First-principles data

When initially bare Si(100), with buckled dimers (p(2×2)), after adsorbing 5.1 HBr per nm² (1.18 nm² cell) is calculated with r²SCAN+rVV10 (remark: a rebuilt layer, which a real surface needn't reach), the mean Bader charge of added H bonded to 1 Si is -0.66 e and the r(H-Si), average bond length for added H atoms bonded to 1 Si is 1.484 Å.
When a freestanding [100]-oriented nanowire, 0.79 nm in diameter, of Al$_{3}$Ti (I4/mmm, #139) (D022 structure, 12 atoms per repeat, as Al9Ti3) is calculated with PBEsol on rescaled r²SCAN geometries, the highest atom-resolved magnetic moment is 1.23 μ_B, the algebraically smallest magnetic moment on any atom (largest moment defined as positive) is -0.01 μ_B and the net magnetic moment per 12-atom cell (sum of atomic moments) is 2.33 μ_B.
When gaseous SbCl2(SH) is calculated with PBE0-D3(BJ), the magnitude of the dipole moment is 1.75 D, the HOMO level is -8.00 eV, the computed ΔE$_{HOMO}$-LUMO is 6.11 eV, the zero-point vibrational energy (ZPVE) is 29.9 kJ mol⁻¹, the molar entropy under standard conditions of pressure, 298 K is 359 J/(mol K) and the harmonic wavenumber of the most intense infrared absorption is 351 cm⁻¹.
We ran ωB97X-D3(BJ) on gaseous SbO⁻ (triplet, anion of: antimony monoxide) and found that its net atomic charge of antimony in the Hirshfeld scheme is -0.43 e, its net atomic charge of oxygen in the Hirshfeld scheme is -0.57 e, its Hirshfeld spin on Sb is 1.55 and its Hirshfeld spin on O is 0.45.
We ran r²SCAN ΔSCF on r²SCAN+rVV10 geometries on an Al atom (bonded to 2 C and Cl, and to N of the surface) of intact adsorbed AlMe2Cl on clean (100)-oriented TiN surface (0.86 nm⁻² coverage) (remark: its lab check passed, but had no case like this; its calibration, in a metal, may not carry over) and found that its binding energy E$_{b}$ of the aluminum 2p3/2 level with respect to the Fermi energy after calibration to one experimental line is 74.09 eV.
We ran r²SCAN+rVV10 on the reaction O-H* + MoOCl4 → O-MoOCl3* + HCl at a full inhibitor layer of aniline (bound by aniline + OH* → C6H6N* + H2O; 4.5 per nm²), less one molecule per cell, on a-Al$_{2}$O$_{3}$ slab with 7.2 surface OH per nm² (supercell area of 1.11 nm²) (remark: not checked against measurements; from a constrained structure, not a true saddle; one patch of a glass that a learned potential made; the slab has a lower form; the true top may be higher) and found that its TS energy relative to separated reactants is 0.64 eV, its surface reaction barrier starting from the adsorbed state is 1.89 eV and its E$_{TS}$(inhibited) − E$_{TS}$(uninhibited), each at its best site is 1.91 eV.
We ran PBE0-D3(BJ)/SMD//B3LYP-D4 with no outer waters on the aqueous conversion of [Sb(C4H4O6)(OH)(H2O)] (seesaw, singlet, ligand bound by 1 alcohol O and 1 carboxyl O, protonated at alcohol O and carboxyl O) to [Sb(C4H4O6)(OH)] (trigonal pyramidal, singlet, ligand bound by 1 alcohol O and 1 carboxyl O, protonated at alcohol O and carboxyl O) (balanced by liquid water; ligand, in any protonation state: L-tartrate) (remark: not checked against measurements) and found that its standard Gibbs energy change at 25 °C is -1.7 kJ mol⁻¹.
We ran r2SCAN on an O atom (bonded to 2 In and 2 Ga at 2.04 to 2.19 Å) in amorphous 1:2:1 indium-gallium-zinc oxide (sample 2, generated by quenching, no defect introduced) (remark: such values missed their lab check; a learned potential made the glass) and found that its nuclear quadrupole coupling constant C_Q of ¹⁷O is -2.30 MHz and its quadrupolar asymmetry parameter η$_{Q}$ is 0.54.
When the aq. reaction producing SiHF$_{3}$ + SiH$_{2}$F(OH) from HF + SiF$_{3}$(SiH$_{2}$OH) (solutes in molecular (undissociated) form, 1 M in pure water, implicit solvation only) is calculated with ωB97M-V/C-PCM//B3LYP-D4 (remark: checked against only a few measurements), the free energy of reaction ΔG$_{r}$ (T = 25 °C) is -164.3 kJ mol⁻¹.
We ran transition-state theory on rev-vdW-DF2//r²SCAN+rVV10 on the reaction O-H* + MoO2Cl2 → O-MoO2Cl* + HCl at a full inhibitor layer of dichlorodimethylsilane (bound by SiMe2Cl2 + H* → SiC2H6Cl* + HCl; 2.8 per nm²) on amorphous SiO2 with 4.1 OH per nm² (1.45 nm² cell, gas at 10 Pa) (remark: not checked against measurements; one patch of a glass that a learned potential made; the slab has a lower form; with estimated vibrations) and found that its Arrhenius activation energy of the reaction from the adsorbed state at 400 °C is 0.81 eV, its base-10 logarithm of the unimolecular rate constant from the adsorbed state in s⁻¹ at 400 °C is 5.7, its log10 k$_{r}$ (reverse reaction, k$_{r}$ in s⁻¹) at 400 °C is 11.5 and its log10 of the reaction probability at 400 °C is -9.0.
When a free-standing rock-salt (Fm-3m) MgO(110) slab with 10 cation layers (double-sided adsorption, 7 H$_{2}$O per side per (2×2) cell of 50 Å²) is calculated with r²SCAN on r²SCAN+rVV10 geometries (remark: not checked against measurements; some molecules are loosely bound and turn easily; sensitive to the arrangement of H), the absolute vacuum-level difference between the two surfaces is 0.01 eV.
We ran vdW-DF2 on SiHCl3 adsorbed on Ru(0001), with a full layer of H in fcc hollows (coverage 0.99 per nm², intact) (remark: not checked against measurements) and found that its adsorption energy E$_{ads}$ (negative = exothermic) is -0.36 eV.
We ran HSE06 on r²SCAN geometries on an In atom (bonded to 6 O; 3.99 Å from the defect) at interstitial H (charge -1; as a hydroxyl; nearest metals In at 2.7 Å, In at 2.8 Å, In at 2.8 Å, In at 2.8 Å and In at 2.9 Å) in amorphous In-Zn-O with In:Zn = 5:1 (remark: such values missed their lab check, which had only other elements; a learned potential made the glass; metals trap two of the electrons, and in HSE06 such forms are almost never as stable as charge +1; includes a lasting rearrangement of the glass) and found that its ¹¹⁵In NMR quadrupolar coupling parameter C_Q is -182 MHz.
When gaseous SiH2(NH2)2 (name: diaminosilane) is calculated with ωB97M-V//ωB97X-D3(BJ), the N 2p AO contribution to the ionized MO (vertical ionization) is 73 %, the H 1s AO contribution to the ionized MO (vertical ionization) is 21 % and the root-mean-square radius of the orbital emptied on vertical ionisation is 1.8 Å.
When the gas-phase reaction Si(tBu)(NMe2)3 → SiH(NMe2)3 + Me2C=CH2 is calculated with r²SCAN-D4//PBE0-D3(BJ) (remark: not checked against measurements), the one-step enthalpic barrier at 298 K is 334.9 kJ mol⁻¹.
We ran scalar-relativistic CCSD(T) on an isolated pair of neutral O and Ag atoms (lowest electronic state found, head-on collision, by centre-of-mass energy) (remark: not checked against measurements) and found that its turning-point distance for a collision energy of 1000 eV is 0.4554 Å and its turning-point distance for a collision energy of 3000 eV is 0.2952 Å.